DFT results

## Au-In-Sn compound Au2In3Sn in R-3m, rhombohedral, (10-11) facet, slab thickness = 4.0 Å
PBEsol results
WF: 4.1 eV

## (11-20) InAlNSb surface in P3m1, trigonal, slab thickness = 5.8 Å
PBEsol results
remark: doubtful
D(E) averaged from about 0.2 eV below to about 0.2 eV above E_F: 0.101 states/eV per atom

## (100) ordered PbS0.5Se0.5 surface in P4/nmm, tetragonal, slab thickness = 8.5 Å
r2SCAN results
ionization potential: 4.7 eV

## Co-Al-Fe compound Co3Al2Fe in P-3m1, trigonal
PBE results
magnetization M: 0.8 μ_B/atom

## platinum silicide (Pt2Si3) in P6_3/mmc, hexagonal, (0001) facet, slab thickness = 18.0 Å
PBEsol results
surface energy per unit area: 1.3 J/m^2

## HfSSe, nanosheet
PBEsol results
electron affinity χ: 5.0 eV

## Ru-Ir-Co compound RuIrCo in Imm2, orthorhombic
MACE-MPA-0 (machine-learned potential) results
ΔE_f: 0.0 eV atom⁻¹

## Pt3NiSi4 in Pmc21
PBE results
ΔE_f: -0.6 eV atom⁻¹

## Li-Hg compound LiHg in R-3m, rhombohedral, neutral Hg vacancy (V_Hg), 32 atoms per supercell
PBEsol results
avg. 1NN radial relaxation around the defect (+ outward, − inward): -0.039 Å
maximum change in position of a host atom: 0.061 Å

## Ti-Nb-Al compound TiNb2Al9 in C2/m, monoclinic
SCAN results
D(E) averaged from about 0.4 eV below to about 0.4 eV above E_F: 0.263 states/eV per atom

## (100) collapsed tetragonal CaFe2As2 surface, slab thickness = 3.9 Å
LDA results
remark: doubtful
D(E) averaged from about 0.2 eV below to about 0.2 eV above E_F: 1.110 states/eV per atom

## ordered GeSe0.5Te0.5 in P2_1/m, monoclinic, nanosheet, 1-layer-thick film
rev-vdW-DF2 results
cleavage energy E_cl: 0.5 J/m^2